Relaxed structures from a DFT study of Hf on B's site in free-standing monolayer h-BN

They can include metastable forms and reference structures, such as a clean host or a free molecule. Learned potentials proposed many of the starting structures, and made any amorphous part.

A slab (B80HfN81, charge -1), relaxed in r2SCAN+rVV10:
162
Lattice="22.4948 0 0 -11.2474 19.4811 0 0 0 16" pbc="T T F"
B -1.25 10.822 6.85
N -1.25 12.266 6.833
N 1.25 12.266 6.834
B 0 12.988 6.833
N 0 14.431 6.837
B 9.997 0 6.937
B 12.498 0 6.937
N -3.75 7.937 6.936
N -1.25 7.937 6.936
N 1.25 7.937 6.938
N 3.75 7.937 6.941
N 6.248 7.935 6.947
N 16.247 7.935 6.942
B -4.998 8.658 6.923
B -2.499 8.657 6.911
B 0 8.657 6.909
B 2.499 8.657 6.914
B 4.999 8.657 6.928
B 7.498 8.658 6.947
B 14.997 8.658 6.943
N -4.999 10.101 6.896
N -2.5 10.101 6.866
N 0 10.101 6.858
N 2.5 10.101 6.869
N 4.999 10.101 6.901
N 7.499 10.101 6.945
N 14.996 10.101 6.941
B -6.249 10.823 6.923
B -3.749 10.823 6.874
B 1.25 10.822 6.852
B 3.75 10.823 6.879
B 6.249 10.823 6.927
N -6.248 12.265 6.936
N -3.749 12.266 6.868
N 3.75 12.266 6.872
N 6.249 12.265 6.941
B -5 12.988 6.913
B -2.5 12.988 6.852
B 2.501 12.988 6.855
B 5 12.988 6.917
N -4.999 14.43 6.94
N -2.5 14.431 6.862
N 2.5 14.431 6.865
N 4.999 14.43 6.944
B -3.751 15.153 6.915
B -1.25 15.153 6.857
B 1.251 15.153 6.858
B 3.751 15.153 6.918
N -3.749 16.595 6.946
N -1.25 16.595 6.877
N 1.25 16.595 6.878
N 3.749 16.595 6.948
B -2.501 17.317 6.923
B 0 17.317 6.887
B 2.501 17.317 6.924
N -2.499 18.76 6.95
N 0 18.76 6.911
B 7.498 -0.001 7.021
B 14.997 -0.001 7.021
N 7.495 1.443 7.041
N 9.996 1.443 6.956
N 12.498 1.443 6.955
N 15 1.443 7.038
B 8.744 2.163 6.995
B 11.247 2.163 6.956
B 13.751 2.163 6.994
N 8.746 3.607 6.994
N 11.247 3.607 6.96
N 13.748 3.607 6.991
B 7.494 4.326 7.024
B 9.996 4.327 6.97
B 12.499 4.327 6.969
B 15 4.327 7.02
N 4.998 5.77 7.034
N 7.497 5.771 6.99
N 9.997 5.771 6.962
N 12.498 5.771 6.96
N 14.998 5.771 6.986
N 17.497 5.77 7.029
B -3.749 6.494 7.009
B -1.25 6.494 7.031
B 1.25 6.494 7.033
B 3.749 6.494 7.013
B 6.246 6.49 6.989
B 8.746 6.492 6.967
B 11.247 6.493 6.957
B 13.749 6.492 6.964
B 16.249 6.491 6.985
N 8.748 7.936 6.954
N 11.247 7.936 6.957
N 13.747 7.936 6.951
B 9.997 8.659 6.963
B 12.497 8.659 6.961
N 9.998 10.102 6.983
N 12.497 10.102 6.981
B 8.749 10.826 6.984
B 11.248 10.826 7.013
B 13.746 10.826 6.981
N 8.749 12.267 7.028
N 13.746 12.267 7.025
B -7.498 12.987 7.007
B 7.498 12.987 7.012
B -6.249 15.152 7.033
B 6.249 15.152 7.037
B -4.999 17.316 7.039
B 5 17.316 7.041
N 2.499 18.76 6.95
B 6.241 2.162 7.123
B 16.253 2.162 7.119
N 6.247 3.607 7.092
N 16.248 3.607 7.088
B 4.994 4.324 7.12
B 17.501 4.324 7.115
N -2.502 5.778 7.065
N 0 5.778 7.093
N 2.502 5.778 7.069
N 11.248 12.266 7.079
B 10 12.993 7.11
B 12.496 12.993 7.108
N -7.495 14.425 7.064
N 7.495 14.425 7.068
N -6.244 16.592 7.097
N 6.245 16.592 7.099
N -4.994 18.759 7.076
N 4.994 18.759 7.076
B 5.007 -0.002 7.216
B 17.489 -0.002 7.214
N 4.997 1.443 7.237
N 17.498 1.444 7.233
N 3.749 3.606 7.235
N 18.746 3.607 7.231
B -2.503 4.339 7.208
B 2.503 4.338 7.212
N 9.999 14.43 7.224
N 12.497 14.43 7.223
B -8.742 15.144 7.204
B 8.743 15.144 7.206
N -1.26 3.636 7.338
N 1.26 3.635 7.34
B 0 4.341 7.268
B 11.248 15.159 7.347
N -8.73 16.572 7.332
N 8.732 16.573 7.333
B -7.49 17.311 7.267
B 7.491 17.311 7.267
N -7.472 18.755 7.34
N 7.473 18.756 7.338
B 3.74 2.16 7.359
B 18.754 2.16 7.355
N 2.501 1.445 7.601
N 19.993 1.446 7.597
N 11.248 16.588 7.588
B -9.955 17.283 7.644
B 9.957 17.285 7.64
B 8.703 19.459 7.647
B -1.257 2.222 7.657
B 1.255 2.221 7.66
B -8.701 19.458 7.654
N -0.001 1.634 8.011
N -9.844 18.665 7.991
N 9.849 18.67 7.98
Hf 0.001 0.002 9.167

A slab (B80HfN81, charge -1), relaxed in HSE06:
162
Lattice="22.4557 0 0 -11.2278 19.4472 0 0 0 16" pbc="T T F"
N 0 10.084 6.843
B -1.248 10.804 6.836
B 1.248 10.804 6.838
N -1.248 12.245 6.821
N 1.248 12.245 6.823
B -2.496 12.966 6.839
B 0 12.965 6.822
B 2.496 12.966 6.843
N -2.495 14.406 6.85
N 0 14.406 6.827
B -1.248 15.126 6.846
B 1.249 15.127 6.847
B 9.979 0 6.925
B 12.477 0 6.925
N 9.979 1.44 6.944
N 12.477 1.44 6.943
B 11.228 2.159 6.945
N 11.228 3.601 6.95
N 12.476 5.761 6.95
B 11.228 6.482 6.948
N -3.743 7.924 6.918
N -1.248 7.924 6.916
N 1.248 7.924 6.918
N 3.743 7.923 6.923
N 6.237 7.921 6.933
N 8.732 7.922 6.943
N 11.228 7.922 6.946
N 13.723 7.922 6.939
N 16.218 7.922 6.927
B -4.99 8.643 6.907
B -2.495 8.642 6.893
B 0 8.642 6.891
B 2.495 8.642 6.897
B 4.99 8.642 6.913
B 7.484 8.643 6.935
B 12.476 8.644 6.949
B 14.971 8.643 6.929
N -4.99 10.084 6.881
N -2.495 10.084 6.851
N 2.495 10.084 6.855
N 4.99 10.084 6.888
N 7.486 10.084 6.932
N 14.97 10.084 6.926
B -6.238 10.804 6.908
B -3.743 10.804 6.86
B 3.743 10.804 6.865
B 6.238 10.805 6.914
N -6.237 12.243 6.919
N -3.743 12.245 6.854
N 3.743 12.245 6.859
N 6.238 12.244 6.926
B -4.991 12.966 6.897
B 4.992 12.966 6.903
N -4.99 14.405 6.922
N 2.496 14.406 6.853
N 4.991 14.405 6.928
B -3.744 15.127 6.899
B 3.745 15.127 6.903
N -3.743 16.566 6.929
N -1.248 16.567 6.866
N 1.248 16.567 6.867
N 3.743 16.566 6.932
B -2.497 17.287 6.909
B 0 17.287 6.876
B 2.497 17.287 6.91
N -2.495 18.727 6.936
N 0 18.727 6.9
N 2.495 18.727 6.936
B 7.483 -0.001 7.004
B 14.973 -0.001 7.004
N 7.481 1.44 7.023
N 14.974 1.44 7.021
B 8.728 2.159 6.982
B 13.727 2.159 6.98
N 8.731 3.6 6.98
N 13.724 3.6 6.978
B 7.48 4.319 7.008
B 9.978 4.32 6.959
B 12.477 4.32 6.958
B 14.975 4.319 7.004
N -2.498 5.768 7.038
N 2.497 5.767 7.043
N 4.988 5.759 7.015
N 7.484 5.76 6.976
N 9.98 5.761 6.951
N 14.972 5.761 6.972
N 17.467 5.76 7.008
B -3.742 6.482 6.987
B -1.247 6.482 7.006
B 1.247 6.482 7.008
B 3.742 6.482 6.992
B 6.234 6.479 6.974
B 8.731 6.481 6.955
B 13.725 6.481 6.952
B 16.221 6.479 6.968
B 9.98 8.644 6.951
N 9.98 10.084 6.969
N 12.475 10.084 6.967
B 8.734 10.807 6.969
B 11.228 10.807 6.997
B 13.722 10.807 6.965
N 8.734 12.246 7.01
N 13.722 12.246 7.005
B -7.485 12.965 6.987
B 7.486 12.966 6.993
N -7.482 14.4 7.04
N 7.483 14.401 7.046
B -6.239 15.126 7.011
B 6.239 15.127 7.016
B -4.992 17.287 7.018
B 4.993 17.287 7.02
B 6.228 2.158 7.102
B 16.227 2.158 7.098
N 6.235 3.6 7.071
N 16.22 3.6 7.067
B 4.983 4.316 7.097
B 17.472 4.316 7.092
N 0 5.768 7.065
N 11.228 12.245 7.058
B 9.982 12.971 7.087
B 12.474 12.971 7.085
N -6.234 16.564 7.072
N 6.235 16.564 7.075
N -4.987 18.726 7.054
N 4.987 18.727 7.055
B 17.462 -0.002 7.189
N 4.986 1.441 7.211
N 17.469 1.441 7.208
N 3.741 3.599 7.207
N 18.714 3.6 7.203
B -2.498 4.33 7.178
B 0 4.332 7.237
B 2.497 4.329 7.184
N 9.982 14.405 7.197
N 12.475 14.404 7.195
B -8.728 15.119 7.175
B 8.729 15.121 7.179
B -7.48 17.282 7.238
B 7.481 17.283 7.238
B -6.234 19.445 7.191
B 3.73 2.154 7.331
B 18.725 2.156 7.328
N -1.258 3.629 7.306
N 1.257 3.627 7.31
B 11.228 15.134 7.318
N -8.717 16.544 7.299
N 8.719 16.546 7.301
N -7.463 18.723 7.311
N 7.464 18.724 7.309
N 2.494 1.442 7.571
N 19.96 1.444 7.566
B -1.252 2.217 7.628
B 1.249 2.215 7.633
N 11.229 16.558 7.554
B -9.94 17.257 7.608
B 9.944 17.262 7.602
B -8.695 19.422 7.623
B 8.698 19.425 7.613
N 9.844 18.642 7.942
N -0.003 1.631 7.993
N -9.837 18.634 7.958
Hf 0.005 0.008 9.179

A slab (B80HfN81, charge -2, net moment 1 μB), relaxed in r2SCAN+rVV10:
162
Lattice="22.4948 0 0 -11.2474 19.4811 0 0 0 16" pbc="T T F"
N -1.25 12.266 6.845
N 1.25 12.265 6.845
B 0 12.987 6.842
N 0 14.431 6.845
B 9.998 0.001 6.938
B 12.497 0.001 6.938
B -5 8.658 6.937
B -2.5 8.657 6.926
B 0 8.657 6.923
B 2.5 8.657 6.926
B 5 8.658 6.938
N -5 10.101 6.911
N -2.5 10.1 6.881
N 0 10.1 6.872
N 2.5 10.1 6.882
N 5 10.101 6.912
B -6.249 10.822 6.937
B -3.75 10.822 6.888
B -1.25 10.822 6.863
B 1.25 10.822 6.863
B 3.75 10.822 6.889
B 6.249 10.822 6.938
N -3.75 12.266 6.881
N 3.75 12.266 6.882
B -5 12.987 6.925
B -2.5 12.987 6.862
B 2.5 12.987 6.863
B 5 12.987 6.926
N -2.5 14.431 6.871
N 2.5 14.431 6.872
B -3.75 15.152 6.923
B -1.25 15.152 6.863
B 1.25 15.152 6.863
B 3.75 15.152 6.923
N -1.25 16.596 6.881
N 1.25 16.596 6.881
B -2.5 17.317 6.926
B 0 17.317 6.888
B 2.5 17.317 6.926
N 0 18.76 6.912
B 7.5 0.001 7.025
B 14.994 0.001 7.025
N 7.496 1.444 7.046
N 9.997 1.444 6.957
N 12.498 1.444 6.957
N 14.999 1.444 7.045
B 8.745 2.164 6.997
B 11.247 2.165 6.957
B 13.749 2.164 6.997
N 8.747 3.607 6.998
N 11.247 3.608 6.964
N 13.748 3.607 6.998
B 7.497 4.328 7.03
B 9.997 4.329 6.974
B 12.498 4.329 6.974
B 14.998 4.328 7.029
N 4.998 5.77 7.046
N 7.498 5.771 6.998
N 9.997 5.772 6.969
N 12.497 5.772 6.969
N 14.997 5.771 6.998
N 17.497 5.769 7.045
B -3.751 6.495 7.025
B -1.251 6.495 7.049
B 1.251 6.495 7.049
B 3.751 6.495 7.025
B 6.247 6.492 6.998
B 8.747 6.493 6.974
B 11.247 6.494 6.966
B 13.747 6.493 6.974
B 16.247 6.491 6.997
N -3.75 7.937 6.952
N -1.25 7.936 6.953
N 1.25 7.936 6.954
N 3.75 7.937 6.953
N 6.249 7.935 6.958
N 8.748 7.936 6.965
N 11.247 7.937 6.969
N 13.747 7.936 6.964
N 16.246 7.935 6.957
B 7.498 8.658 6.957
B 9.998 8.659 6.974
B 12.497 8.659 6.974
B 14.996 8.658 6.956
N 7.499 10.102 6.958
N 9.998 10.102 6.998
N 12.497 10.102 6.998
N 14.995 10.102 6.957
B 8.749 10.825 6.998
B 11.247 10.825 7.029
B 13.746 10.825 6.997
N -6.249 12.265 6.952
N 6.249 12.265 6.953
N 8.75 12.267 7.046
N 13.745 12.268 7.045
B -7.498 12.985 7.025
B 7.498 12.985 7.025
N -5 14.43 6.953
N 4.999 14.43 6.953
B -6.248 15.15 7.049
B 6.248 15.15 7.049
N -3.749 16.595 6.953
N 3.749 16.595 6.953
B -4.997 17.316 7.049
B 4.997 17.316 7.049
N -2.499 18.76 6.953
N 2.499 18.76 6.953
B 6.245 2.164 7.132
B 16.25 2.164 7.131
N 6.248 3.607 7.101
N 16.247 3.607 7.101
B 4.997 4.326 7.132
B 17.498 4.326 7.131
N -2.503 5.777 7.086
N 0 5.777 7.116
N 2.503 5.777 7.086
N 11.247 12.266 7.101
B 9.999 12.99 7.132
B 12.495 12.99 7.131
N -7.496 14.425 7.085
N 7.495 14.425 7.086
N -6.244 16.592 7.115
N 6.244 16.592 7.115
N -4.993 18.76 7.086
N 4.993 18.76 7.085
B 5.013 0 7.233
B 17.482 0 7.232
B -2.507 4.342 7.233
B 2.507 4.342 7.233
B -8.741 15.139 7.232
B 8.741 15.139 7.233
N 4.998 1.444 7.257
N 17.497 1.444 7.256
N 3.75 3.607 7.257
N 18.745 3.606 7.256
B 0 4.344 7.296
N 9.999 14.43 7.257
N 12.496 14.43 7.256
B -7.485 17.309 7.296
B 7.485 17.309 7.295
B 3.746 2.163 7.386
B 18.749 2.163 7.385
N -1.262 3.637 7.375
N 1.262 3.637 7.376
B 11.247 15.155 7.385
N -8.729 16.57 7.375
N 8.729 16.569 7.374
N -7.467 18.755 7.375
N 7.467 18.755 7.374
N 19.99 1.446 7.65
N 11.247 16.588 7.649
N 2.505 1.446 7.65
B -1.263 2.231 7.703
B 1.263 2.231 7.703
B -9.947 17.271 7.702
B 9.947 17.271 7.702
B -8.684 19.459 7.703
B 8.684 19.459 7.702
N 0 1.651 8.071
N -9.818 18.656 8.07
N 9.818 18.655 8.069
Hf 0 -0.001 9.158

A slab (B80HfN81, charge +1), relaxed in rev-vdW-DF2:
162
Lattice="22.5838 0 0 -11.2919 19.5581 0 0 0 16" pbc="T T F"
N 10.037 5.795 6.947
N 12.547 5.795 6.947
B 11.292 6.519 6.942
N 11.292 7.968 6.948
B -1.255 10.866 6.944
B 1.255 10.866 6.944
N -1.255 12.314 6.93
N 1.255 12.314 6.93
B -2.509 13.038 6.942
B 0 13.039 6.927
B 2.509 13.038 6.942
N 0 14.488 6.929
B -1.254 15.212 6.941
B 1.254 15.212 6.941
B 10.039 0.002 6.974
B 12.545 0.002 6.974
N 10.037 1.45 6.974
N 12.547 1.45 6.974
B 8.784 2.175 7.005
B 11.292 2.175 6.963
B 13.8 2.175 7.005
N 8.782 3.623 6.991
N 11.292 3.623 6.953
N 13.801 3.623 6.992
B 7.531 4.348 7.024
B 10.038 4.347 6.959
B 12.546 4.347 6.959
B 15.053 4.348 7.025
N 7.528 5.795 6.994
N 15.055 5.795 6.994
B 6.276 6.52 7.009
B 8.784 6.519 6.961
B 13.8 6.519 6.961
B 16.308 6.52 7.009
N -3.766 7.969 7.005
N -1.255 7.968 7.024
N 1.255 7.968 7.024
N 3.766 7.969 7.005
N 6.274 7.967 6.979
N 8.783 7.968 6.957
N 13.801 7.968 6.957
N 16.31 7.967 6.979
B -2.511 8.694 6.991
B 0 8.694 6.998
B 2.511 8.694 6.991
B 5.021 8.693 6.979
B 7.53 8.692 6.967
B 10.038 8.691 6.961
B 12.546 8.691 6.961
B 15.054 8.692 6.967
B 17.563 8.693 6.979
N -5.02 10.141 6.964
N -2.51 10.141 6.956
N 0 10.14 6.954
N 2.51 10.141 6.956
N 5.02 10.141 6.964
N 7.529 10.141 6.978
N 10.038 10.141 6.994
N 12.546 10.141 6.994
N 15.054 10.141 6.978
B -3.765 10.865 6.954
B 3.765 10.865 6.955
B 6.274 10.863 6.978
B 8.784 10.863 7.008
B 11.292 10.862 7.025
B 13.8 10.863 7.008
B 16.31 10.863 6.977
N -6.274 12.313 7.001
N -3.765 12.314 6.954
N 3.765 12.314 6.954
N 6.274 12.313 7.001
B -5.018 13.036 6.987
B 5.018 13.036 6.988
N -5.019 14.487 7.018
N -2.51 14.488 6.951
N 2.51 14.488 6.951
N 5.019 14.487 7.019
B -3.762 15.211 6.992
B 3.763 15.211 6.993
N -3.764 16.662 7.017
N -1.255 16.662 6.952
N 1.255 16.662 6.952
N 3.764 16.662 7.018
B -2.507 17.386 6.986
B 0 17.386 6.951
B 2.507 17.386 6.986
N -2.508 18.835 6.999
N 0 18.835 6.959
N 2.508 18.835 6.999
B 7.536 0.003 7.058
B 15.048 0.003 7.059
N 7.527 1.451 7.063
N 15.057 1.451 7.064
B 6.279 2.177 7.139
B 16.305 2.177 7.14
N 6.274 3.623 7.104
N 16.309 3.623 7.105
B 5.025 4.349 7.142
B 17.559 4.349 7.143
N -2.514 5.801 7.133
N 2.514 5.801 7.133
N 5.02 5.793 7.067
N 17.564 5.793 7.068
B -1.258 6.526 7.107
B 1.258 6.526 7.107
B 3.77 6.525 7.064
B 18.814 6.525 7.064
N 8.785 12.314 7.064
N 11.292 12.313 7.103
N 13.799 12.314 7.064
B 7.526 13.031 7.06
B 10.038 13.032 7.139
B 12.546 13.032 7.139
B 15.057 13.031 7.059
N -7.525 14.481 7.126
N 7.526 14.481 7.127
B -6.269 15.206 7.1
B 6.269 15.206 7.1
B -5.011 17.384 7.1
B 5.011 17.384 7.101
N -5.012 18.835 7.126
N 5.012 18.835 7.127
N 0 5.8 7.173
N -6.269 16.658 7.165
N 6.269 16.658 7.166
B 5.043 0.003 7.254
B 17.541 0.003 7.255
N 5.021 1.452 7.267
N 17.563 1.452 7.268
N 3.768 3.622 7.27
N 18.816 3.623 7.271
B 0 4.369 7.331
B 2.524 4.366 7.26
B 20.06 4.366 7.26
N 10.039 14.484 7.265
N 12.545 14.484 7.265
B 8.773 15.189 7.254
B 13.811 15.189 7.253
B -7.508 17.374 7.323
B 7.508 17.374 7.324
B 3.776 2.18 7.383
B 18.807 2.18 7.384
N -1.267 3.65 7.404
N 1.267 3.65 7.403
B 11.292 15.197 7.379
N -8.765 16.636 7.395
N 8.765 16.636 7.396
N -7.498 18.831 7.397
N 7.498 18.831 7.398
N 2.517 1.453 7.636
N 20.067 1.453 7.636
N 11.292 16.652 7.631
B -1.284 2.243 7.679
B 1.284 2.243 7.679
B -9.992 17.324 7.672
B 9.992 17.324 7.672
B -8.708 19.549 7.674
B 8.708 19.549 7.674
N 0 1.635 8.033
N -9.876 18.74 8.026
N 9.876 18.74 8.026
Hf -11.292 19.555 9.073

A slab (B80HfN81, net moment 1 μB), relaxed in rev-vdW-DF2:
162
Lattice="22.5838 0 0 -11.2919 19.5581 0 0 0 16" pbc="T T F"
B 12.546 0.001 6.949
B -5.02 8.692 6.937
B -2.51 8.692 6.931
B 0 8.692 6.931
B 2.51 8.692 6.932
B 5.02 8.692 6.938
B 15.055 8.692 6.949
N -5.019 10.141 6.913
N -2.51 10.141 6.889
N 0 10.14 6.882
N 2.51 10.141 6.89
N 5.019 10.141 6.914
B -6.274 10.865 6.937
B -3.765 10.865 6.894
B -1.255 10.865 6.873
B 1.255 10.865 6.874
B 3.765 10.865 6.895
B 6.274 10.865 6.937
N -3.765 12.314 6.891
N -1.255 12.314 6.858
N 1.255 12.314 6.858
N 3.765 12.314 6.891
B -5.019 13.038 6.933
B -2.51 13.039 6.876
B 0 13.039 6.856
B 2.51 13.039 6.876
B 5.019 13.038 6.933
N -2.51 14.488 6.888
N 0 14.488 6.862
N 2.51 14.488 6.887
B -3.764 15.212 6.938
B -1.255 15.212 6.88
B 1.255 15.212 6.88
B 3.764 15.212 6.937
N -1.255 16.661 6.899
N 1.255 16.661 6.899
B -2.509 17.386 6.942
B 0 17.386 6.905
B 2.509 17.386 6.941
N 0 18.835 6.926
B 7.532 0.001 7.036
B 10.038 0.001 6.95
B 15.052 0.001 7.034
N 10.036 1.45 6.964
N 12.547 1.45 6.964
B 8.781 2.174 7.002
B 11.292 2.174 6.961
B 13.803 2.174 7
N 8.782 3.622 6.997
N 11.292 3.622 6.962
N 13.802 3.622 6.996
B 7.527 4.346 7.027
B 10.037 4.346 6.97
B 12.547 4.346 6.969
B 15.057 4.346 7.025
N 5.018 5.793 7.045
N 7.528 5.794 6.993
N 10.037 5.795 6.96
N 12.547 5.795 6.96
N 15.056 5.794 6.991
N 17.565 5.793 7.043
B -3.767 6.522 7.025
B 3.767 6.522 7.026
B 6.273 6.518 6.994
B 8.782 6.519 6.966
B 11.292 6.519 6.955
B 13.801 6.519 6.964
B 16.311 6.518 6.992
N -3.765 7.968 6.954
N -1.255 7.968 6.96
N 1.255 7.968 6.96
N 3.765 7.968 6.956
N 6.274 7.967 6.954
N 8.783 7.968 6.954
N 11.292 7.968 6.956
N 13.801 7.968 6.953
N 16.31 7.967 6.952
B 7.528 8.692 6.95
B 10.037 8.693 6.962
B 12.546 8.693 6.962
N 7.529 10.142 6.952
N 10.038 10.142 6.987
N 12.546 10.142 6.987
N 15.055 10.142 6.951
B 8.784 10.867 6.99
B 11.292 10.867 7.019
B 13.8 10.867 6.99
N -6.274 12.313 6.955
N 6.274 12.313 6.955
N 8.784 12.316 7.041
N 13.799 12.316 7.041
B -7.527 13.035 7.025
B 7.527 13.035 7.025
N -5.019 14.487 6.964
N 5.019 14.487 6.964
N -3.764 16.661 6.969
N 3.764 16.661 6.968
N -2.508 18.835 6.967
N 2.508 18.835 6.966
N 7.526 1.45 7.052
N 15.058 1.45 7.05
B 6.272 2.174 7.134
B 16.312 2.174 7.132
N 6.273 3.622 7.101
N 16.311 3.622 7.098
B 5.018 4.344 7.131
B 17.565 4.344 7.129
N -2.513 5.801 7.087
N 0 5.801 7.12
N 2.513 5.801 7.089
B -1.256 6.522 7.053
B 1.256 6.522 7.054
N 11.292 12.315 7.092
B 10.039 13.04 7.125
B 12.545 13.04 7.125
N -7.525 14.481 7.089
N 7.525 14.481 7.089
B -6.271 15.209 7.058
B 6.271 15.209 7.056
N -6.268 16.658 7.126
N 6.268 16.658 7.124
B -5.015 17.385 7.062
B 5.015 17.385 7.06
N -5.012 18.834 7.096
N 5.012 18.834 7.094
B 5.036 0 7.238
B 17.548 0 7.236
B -2.518 4.361 7.232
B 2.518 4.361 7.233
B -8.775 15.197 7.233
B 8.774 15.197 7.232
N 5.019 1.45 7.259
N 17.565 1.45 7.256
N 3.766 3.621 7.255
N 18.818 3.621 7.254
B 0 4.363 7.297
N 10.039 14.486 7.252
N 12.545 14.486 7.252
B -7.513 17.376 7.301
B 7.513 17.376 7.299
B 3.764 2.173 7.383
B 18.82 2.173 7.381
N -1.267 3.652 7.374
N 1.267 3.652 7.375
B 11.292 15.212 7.379
N -8.763 16.634 7.377
N 8.763 16.634 7.376
N -7.495 18.83 7.379
N 7.495 18.83 7.377
N 2.515 1.452 7.644
N 20.068 1.452 7.642
N 11.292 16.653 7.642
B -1.271 2.241 7.695
B 1.271 2.241 7.695
B -9.987 17.337 7.696
B 9.987 17.337 7.695
B -8.716 19.538 7.697
B 8.716 19.538 7.696
N 0 1.656 8.057
N -9.858 18.73 8.059
N 9.858 18.73 8.058
Hf -0.001 0.001 9.144

A slab (B80HfN81, charge -1), relaxed in rev-vdW-DF2:
162
Lattice="22.5838 0 0 -11.2919 19.5581 0 0 0 16" pbc="T T F"
B 10.037 0 6.929
B 12.548 0.001 6.918
N 10.036 1.449 6.938
N 12.548 1.45 6.928
B 11.292 2.173 6.928
N 11.292 3.622 6.927
B 10.036 4.345 6.939
B 12.548 4.346 6.931
N 10.037 5.795 6.929
N 12.547 5.795 6.921
B 8.781 6.519 6.94
B 11.292 6.519 6.921
B 13.803 6.519 6.927
N -3.764 7.97 6.935
N -1.254 7.97 6.949
N 3.765 7.969 6.947
N 6.273 7.967 6.937
N 8.783 7.968 6.928
N 11.292 7.969 6.923
N 13.802 7.968 6.919
N 16.311 7.968 6.924
B -5.018 8.693 6.916
B -2.508 8.692 6.92
B 0.001 8.692 6.926
B 2.51 8.692 6.927
B 5.019 8.692 6.927
B 7.528 8.693 6.929
B 10.038 8.694 6.933
B 12.547 8.694 6.929
B 15.057 8.693 6.92
N -5.018 10.142 6.898
N -2.509 10.142 6.882
N 0.001 10.142 6.879
N 2.51 10.142 6.884
N 5.02 10.141 6.901
N 7.529 10.142 6.929
N 15.056 10.142 6.926
B -6.273 10.866 6.919
B -3.763 10.866 6.886
B -1.254 10.866 6.87
B 1.256 10.866 6.87
B 3.765 10.866 6.886
B 6.274 10.866 6.919
N -6.272 12.313 6.941
N -3.763 12.315 6.885
N -1.254 12.315 6.855
N 1.256 12.315 6.853
N 3.765 12.315 6.878
N 6.274 12.314 6.933
B -5.018 13.04 6.925
B -2.509 13.04 6.872
B 0.001 13.039 6.852
B 2.511 13.04 6.865
B 5.02 13.04 6.915
N -2.509 14.488 6.883
N 0.001 14.488 6.854
N 2.511 14.488 6.872
N 5.019 14.488 6.939
B -3.764 15.213 6.932
B -1.254 15.213 6.873
B 1.256 15.213 6.866
B 3.766 15.213 6.915
N -1.254 16.661 6.888
N 1.256 16.661 6.879
N 3.765 16.661 6.939
B -2.509 17.386 6.932
B 0.001 17.386 6.888
B 2.511 17.386 6.915
N 0.001 18.835 6.902
N 2.509 18.835 6.932
B 7.529 0 7.022
B 15.056 0.001 6.995
N 7.526 1.449 7.035
N 15.059 1.45 7.007
B 8.779 2.172 6.98
B 13.805 2.173 6.96
N 8.781 3.622 6.972
N 13.803 3.622 6.953
B 7.525 4.345 7.007
B 15.059 4.345 6.984
N 5.018 5.793 7.032
N 7.527 5.794 6.971
N 15.057 5.795 6.952
N 17.566 5.794 7.009
B -3.764 6.521 7
B -1.254 6.521 7.037
B 1.256 6.521 7.045
B 3.765 6.52 7.018
B 6.271 6.517 6.978
B 16.313 6.518 6.959
N 1.256 7.969 6.954
N 10.038 10.142 6.957
N 12.547 10.142 6.956
B 8.784 10.869 6.963
B 11.293 10.869 6.988
B 13.801 10.869 6.963
N 8.785 12.316 7.011
N 13.801 12.316 7.015
B -7.526 13.038 7.007
B 7.529 13.039 6.998
N -5.017 14.487 6.956
B -6.272 15.211 7.045
B 6.274 15.212 7.025
N -3.762 16.661 6.961
B 5.019 17.386 7.024
N -2.508 18.834 6.952
B 6.268 2.172 7.119
B 16.317 2.173 7.087
N 6.273 3.621 7.084
N 16.312 3.622 7.054
B 5.015 4.342 7.118
B 17.569 4.343 7.089
N -2.512 5.802 7.062
N 0.001 5.802 7.104
N 2.513 5.801 7.079
N 11.293 12.315 7.06
B 10.04 13.044 7.092
B 12.546 13.043 7.096
N -7.523 14.482 7.071
N 7.526 14.483 7.056
N -6.267 16.658 7.112
N 6.27 16.659 7.084
B -5.017 17.385 7.052
N -5.012 18.834 7.085
N 5.014 18.834 7.053
B 5.03 -0.001 7.224
B 17.556 0 7.189
N 5.018 1.45 7.242
N 17.566 1.451 7.206
N 3.765 3.621 7.24
N 18.819 3.622 7.21
B -2.515 4.358 7.198
B 2.514 4.357 7.22
N 10.039 14.487 7.21
N 12.546 14.486 7.217
B -8.775 15.201 7.206
B 8.778 15.204 7.192
B 18.825 2.171 7.331
N -1.266 3.651 7.336
B 0 4.36 7.273
B 11.293 15.217 7.336
N -8.763 16.636 7.342
N 8.767 16.639 7.321
B -7.517 17.378 7.279
B 7.52 17.38 7.251
N 7.502 18.831 7.32
B 3.758 2.17 7.362
N 1.265 3.65 7.35
N -7.499 18.829 7.355
N 2.512 1.451 7.606
N 20.07 1.453 7.577
B -1.266 2.232 7.642
N 11.293 16.654 7.58
B -9.993 17.346 7.644
B 9.996 17.352 7.624
B 8.734 19.54 7.623
B 1.262 2.231 7.659
B -8.731 19.537 7.66
N -0.005 1.638 8
N -9.88 18.737 7.997
N 9.886 18.747 7.959
Hf 22.578 -0.001 9.148
